Computed values

transition-state theory on ωB97M-V//r2SCAN+rVV10 run on 4H-SiC(0001), with one OH on each top Si atom, tricarbonyl(trimethylenemethane)ruthenium adsorbed, 0.98 nm² cell (remark: not checked against measurements; on the hexagonally stacked one of this polytype's two terraces) finished: log10 k_des (k_des in s⁻¹) for desorption of the intact molecule at 150 °C = 12.0, log10 k_des (k_des in s⁻¹) for desorption of the intact molecule at 250 °C = 12.9
transition-state theory on r2SCAN+rVV10 run on bare W(110), HfCl4 adsorbed on a full inhibitor layer of methanethiol (bound by MeSH → CH3S* + ½ H2; 8.1 per nm²), 1.48 nm² cell (remark: not checked against measurements; with estimated vibrations) finished: log10 k_des (k_des in s⁻¹) for desorption of the intact molecule at 150 °C = 12.3
transition-state theory on optB88-vdW//r2SCAN+rVV10 run on amorphous SiO2 film surface with an areal OH density of 4.1/nm², MoF6 adsorbed on a full inhibitor layer of (dimethylamino)trimethylsilane (bound by SiMe3(NMe2) + H* → SiC3H9* + C2H7N; 2.8 per nm²), 1.45 nm² periodic slab model (remark: not checked against measurements; one patch of a glass that a learned potential made; the slab has a lower form; with estimated vibrations) finished: log10 k_des (k_des in s⁻¹) for desorption of the intact molecule at 250 °C = 12.4, log10 k_des (k_des in s⁻¹) for desorption of the intact molecule at 400 °C = 13.1
transition-state theory on optB88-vdW//r2SCAN+rVV10 run on bare TiN(100) surface, (1-ethyl-1,4-cyclohexadiene)(ethylbenzene)ruthenium adsorbed on a full inhibitor layer of acetylacetone (enol) (bound by Hacac → C5H7O2* + ½ H2; 3.4 per nm²), less one molecule per cell,, 1.78 nm² periodic slab model (remark: not checked against measurements; its electronic state is in doubt; with estimated vibrations) finished: log10 k_des (k_des in s⁻¹) for desorption of the intact molecule at 150 °C = 9.6, log10 k_des (k_des in s⁻¹) for desorption of the intact molecule at 250 °C = 11.5, log10 k_des (k_des in s⁻¹) for desorption of the intact molecule at 350 °C = 12.7
transition-state theory on rev-vdW-DF2//r2SCAN+rVV10 run on Si(100)-(2×1):H with one H per dimer atom, dicarbonyl(methylcyclopentadienyl)(nitrosyl)molybdenum adsorbed, 1.18 nm² periodic slab model (remark: not checked against measurements) finished: log10 k_des (k_des in s⁻¹) for desorption of the intact molecule at 150 °C = 12.7
transition-state theory on optB88-vdW//r2SCAN+rVV10 run on bare (0001) face of ruthenium, tetrakis(tert-butoxo)hafnium adsorbed on a full inhibitor layer of (dimethylamino)trimethylsilane (bound by SiMe3(NMe2) → SiC5H14N* + ½ H2; 1.9 per nm²), 1.57 nm² periodic slab model (remark: not checked against measurements; with estimated vibrations) finished: log10 k_des (k_des in s⁻¹) for desorption of the intact molecule at 150 °C = 12.7
transition-state theory on rev-vdW-DF2//r2SCAN+rVV10 run on amorphous Al2O3 film surface with an areal OH density of 7.2/nm², bis(tert-butylimido)bis(dimethylamido)molybdenum adsorbed on a full inhibitor layer of acetylacetone (enol) (bound by Hacac + OH* → C5H7O2* + H2O; 3.6 per nm²), 1.11 nm² periodic slab model (remark: not checked against measurements; crowded by its periodic images; one patch of a glass that a learned potential made; the slab has a lower form; with estimated vibrations) finished: log10 k_des (k_des in s⁻¹) for desorption of the intact molecule at 150 °C = 12.0
transition-state theory on ωB97M-V//r2SCAN+rVV10 run on amorphous HfO2 film surface with an areal OH density of 6.7/nm², H2 adsorbed on a full inhibitor layer of acetylacetone (enol) (bound by Hacac + OH* → C5H7O2* + H2O; 3.3 per nm²), 1.19 nm² periodic slab model (remark: r2SCAN+rVV10 missed its lab check on layers' densities and losses; one patch of a glass that a learned potential made) finished: log10 k_des (k_des in s⁻¹) for desorption of the intact molecule at 150 °C = 12.7, log10 k_des (k_des in s⁻¹) for desorption of the intact molecule at 250 °C = 12.9, log10 k_des (k_des in s⁻¹) for desorption of the intact molecule at 350 °C = 13.1, log10 k_des (k_des in s⁻¹) for desorption of the intact molecule at 450 °C = 13.1
transition-state theory on optB88-vdW//r2SCAN+rVV10 run on amorphous Si3N4, surface groups: 4.3 NH2/nm² + 4.3 NH/nm², Mo(CO)6 adsorbed on a full inhibitor layer of pivalic acid (bound by tBuCOOH + NH2* → C5H9O2* + NH3; 3.4 per nm²), 1.16 nm² periodic slab model (remark: not checked against measurements; one patch of a glass that a learned potential made; the slab has a lower form; with estimated vibrations) finished: log10 k_des (k_des in s⁻¹) for desorption of the intact molecule at 150 °C = 11.8, log10 k_des (k_des in s⁻¹) for desorption of the intact molecule at 250 °C = 12.7
transition-state theory on rev-vdW-DF2//r2SCAN+rVV10 run on bare Mo(110), tricarbonyl(cycloheptatriene)molybdenum adsorbed on a full inhibitor layer of pyridine (bound by pyridine → C5H4N* + ½ H2; 4.6 per nm²), 1.54 nm² cell (remark: not checked against measurements; with estimated vibrations) finished: log10 k_des (k_des in s⁻¹) for desorption of the intact molecule at 150 °C = 12.9
transition-state theory on r2SCAN+rVV10 run on bare (111) face of copper, (cyclopentadienyl)tris(dimethylamido)hafnium adsorbed on a full inhibitor layer of benzenethiol (bound by PhSH → C6H5S* + ½ H2; 5.4 per nm²), less one molecule per cell,, 1.48 nm² periodic slab model (remark: not checked against measurements; with estimated vibrations) finished: log10 k_des (k_des in s⁻¹) for desorption of the intact molecule at 150 °C = 12.2
transition-state theory on rev-vdW-DF2//r2SCAN+rVV10 run on amorphous TiO2 with 4.1 OH per nm², MoF6 adsorbed, 1.46 nm² cell (remark: not checked against measurements; one patch of a glass that a learned potential made) finished: log10 k_des (k_des in s⁻¹) for desorption of the intact molecule at 150 °C = 12.3
transition-state theory on HSE06-D3(BJ)//r2SCAN+rVV10 run on Cu2O(100) with 5.6×10¹⁴ cm⁻² bridging OH (copper native oxide model), tricarbonyl(trimethylenemethane)ruthenium adsorbed on a full inhibitor layer of butanethiol (bound by BuSH + OH* → C4H9S* + H2O; 5.6 per nm²), less one molecule per cell,, 1.43 nm² periodic slab model (remark: not checked against measurements; with estimated vibrations) finished: log10 k_des (k_des in s⁻¹) for desorption of the intact molecule at 150 °C = 12.5
transition-state theory on optB88-vdW//r2SCAN+rVV10 run on hydroxylated monoclinic ZrO2(-111), with 4.5 bridging OH per nm², carrying the product of MoCl5 → MoCl4* + Cl*, H2 adsorbed, 1.33 nm² cell (remark: not checked against measurements; the precursor's own reaction is doubtful; the reference surface relaxed to a lower form) finished: log10 k_des (k_des in s⁻¹) for desorption of the intact molecule at 150 °C = 12.9, log10 k_des (k_des in s⁻¹) for desorption of the intact molecule at 250 °C = 13.0, log10 k_des (k_des in s⁻¹) for desorption of the intact molecule at 350 °C = 13.0, log10 k_des (k_des in s⁻¹) for desorption of the intact molecule at 450 °C = 13.1